DFT results

MgZn (Pmma) by DFT-PBE (remark: doubtful: the cell and its end members may not have kept one structure) → alloy formation energy referenced to the P63/mmc phases of magnesium and zinc -84.14 meV atom⁻¹